First-principles data

According to HSE06 hybrid DFT, Ba6CdSn3Nb2O18 [I4mm] has a hole Fermi surface complexity factor (HSE06) of 5.3, a hole density-of-states effective mass (HSE06) of 2.18 m_0, a hole mass m_h along the lowest-mass direction with the HSE06 hybrid functional of 0.48 m_0, a minimum same-k energy spacing between the topmost valence band and the next near the valence band maximum in HSE06 of 0.50 eV, an assured hole Fermi surface complexity factor (HSE06) of 5.3 and an assured m*_DOS,h (HSE06) of 2.18 m_0.